We ran ωB97M-V//ωB97X-D3(BJ) on dissociative electron attachment to gas-phase TiO(OH)2 producing TiO(OH)⁻ and OH (remark: not checked against measurements; a ground state's spin is unsure) and found that its minimum energy thermochemically required for the reaction at 0 K is 4.11 eV.